DFT results

The reaction Mo(cht)(CO)3 → Mo(cht)(CO)2* + CO (Mo(cht)(CO)3 = tricarbonyl(cycloheptatriene)molybdenum) on amorphous Si3N4 with 4.3 NH2 and 4.3 NH per nm² (1.16 nm² cell, gas at 10 Pa) was studied in transition-state theory on optB88-vdW//r2SCAN+rVV10 (remark: r2SCAN+rVV10 missed its lab check on sticking probabilities; its edge-sharing tetrahedra may be unusually reactive; one patch of a glass that a learned potential made; the slab has a lower form), where its log10 of the net rate per site in s⁻¹, ignoring competing reactions (150 °C) equals -8.1, its log10 of the net rate per site in s⁻¹, ignoring competing reactions (250 °C) equals -6.9, its log10 of the net rate per site in s⁻¹, ignoring competing reactions (350 °C) equals -6.0 and its log10 of the net rate per site in s⁻¹, ignoring competing reactions (450 °C) equals -5.4.
The reaction [C5H14NSi]* + HfI4 → I* + [C5H14NSi]HfI3* at a full inhibitor layer of (dimethylamino)trimethylsilane (bound by SiMe3(NMe2) → SiC5H14N* + ½ H2; 1.9 per nm²) on clean Ru(0001) (at a gas pressure of 10 Pa, in a 1.57 nm² simulation cell) was studied in transition-state theory on rev-vdW-DF2//r2SCAN+rVV10 (remark: not checked against measurements; an unconfirmed saddle; the product can fall back, so it assumes a further step that takes 1 s; with estimated vibrations), where its log10 of the net rate per site in s⁻¹, ignoring competing reactions (150 °C) equals -7.4, its log10 of the net rate per site in s⁻¹, ignoring competing reactions (250 °C) equals -8.7 and its log10 of the net rate per site in s⁻¹, ignoring competing reactions (350 °C) equals -9.6.
The reaction Ru(tmm)(CO)3 → Ru(tmm)(CO)2* + CO (Ru(tmm)(CO)3 = tricarbonyl(trimethylenemethane)ruthenium) at a full inhibitor layer of aniline (bound by aniline + OH* → C6H6N* + H2O; 4.2 per nm²) on a-HfO2 with an OH site density of 6.7 sites/nm² (at a gas pressure of 10 Pa, in a 1.19 nm² simulation cell) was studied in transition-state theory on r2SCAN+rVV10 (remark: not checked against measurements; a surface atom is drawn up, over an unknown barrier; from a constrained structure, not a true saddle; one patch of a glass that a learned potential made; the final products' energy is unknown; with estimated vibrations), where its log10 of the net rate per site in s⁻¹, ignoring competing reactions (150 °C) equals -37.2, its log10 of the net rate per site in s⁻¹, ignoring competing reactions (250 °C) equals -30.1 and its log10 of the net rate per site in s⁻¹, ignoring competing reactions (350 °C) equals -25.4.
Within transition-state theory on r2SCAN+rVV10, the reaction O-H* + Ru(C6H6)(chd) → O-Ru(C6H6)(chd·H)* (Ru(C6H6)(chd) = (benzene)(1,3-cyclohexadiene)ruthenium) at a full inhibitor layer of (dimethylamino)trimethylsilane (bound by SiMe3(NMe2) + H* → SiC3H9* + C2H7N; 0.7 per nm²) on methyl-functionalized amorphous SiO2 (model of SiOCH) with 2.8 Si-CH3/nm² and 1.4 OH/nm² (at a gas pressure of 10 Pa, in a 1.45 nm² simulation cell) (remark: not checked against measurements; one patch of a glass that a learned potential made; the product can fall back, so it assumes a further step that takes 1 s; the slab may have a lower form; with estimated vibrations) is found to have a log10 of the net rate per site in s⁻¹, ignoring competing reactions (150 °C) of -15.9, a log10 of the net rate per site in s⁻¹, ignoring competing reactions (250 °C) of -15.7 and a log10 of the net rate per site in s⁻¹, ignoring competing reactions (350 °C) of -15.7.
Within transition-state theory on HSE06-D3(BJ)//r2SCAN+rVV10, the reaction O-H* + AlMe2(OiPr) → O-AlMe2* + iPrOH (AlMe2(OiPr) = isopropoxodimethylaluminium) at a full inhibitor layer of acetylacetone (enol) (bound by Hacac + OH* → C5H7O2* + H2O; 3.6 per nm²) on a-Al2O3 with an OH site density of 7.2 sites/nm² (at a gas pressure of 10 Pa, in a 1.11 nm² simulation cell) (remark: not checked against measurements; one patch of a glass that a learned potential made; the slab has a lower form; with estimated vibrations) is found to have a log10 of the net rate per site in s⁻¹, ignoring competing reactions (150 °C) of -13.6, a log10 of the net rate per site in s⁻¹, ignoring competing reactions (250 °C) of -10.6 and a log10 of the net rate per site in s⁻¹, ignoring competing reactions (350 °C) of -9.3.
Within transition-state theory on r2SCAN+rVV10, the reaction [C5H4N]* + Hf(NMe2)4 → NMe2* + [C5H4N]Hf(NMe2)3* (Hf(NMe2)4 = tetrakis(dimethylamido)hafnium) at a full inhibitor layer of pyridine (bound by pyridine → C5H4N* + ½ H2; 4.7 per nm²) on clean W(110) (at a gas pressure of 10 Pa, in a 1.48 nm² simulation cell) (remark: not checked against measurements; from a constrained structure, not a true saddle; the final products' energy is unknown; with estimated vibrations) is found to have a log10 of the net rate per site in s⁻¹, ignoring competing reactions (150 °C) of -47.6, a log10 of the net rate per site in s⁻¹, ignoring competing reactions (250 °C) of -39.8 and a log10 of the net rate per site in s⁻¹, ignoring competing reactions (350 °C) of -34.5.